DFT results

## an O vacancy with added NH near the interface of amorphous HfO2 on amorphous In2O3, 1.3 Å into the amorphous In2O3 from interface 1
HISS results
remark: one site in one model; one charge is only metastable; the glass itself may hold the carrier; the passivant doesn't stay bonded at the defect; a nearby site is lower; a lower state of another sort isn't counted; includes a wider rearrangement of the stack; its depth differs with its charge; the same calculation in HSE06 missed its lab check
ε(+4/+3) − E<sub>VBM</sub>, a-In<sub>2</sub>O<sub>3</sub>: 3.30 eV